1. 4-layer GaSe stack with AbbA BaaB AccA CaaC stacking, sites lettered from the bottom, anions in capitals: rev-vdW-DF2 (remark: not checked against measurements) VBM energy with the top-side vacuum level set to zero -5.454 eV, energy of the conduction band bottom with the top-side vacuum level set to zero -4.413 eV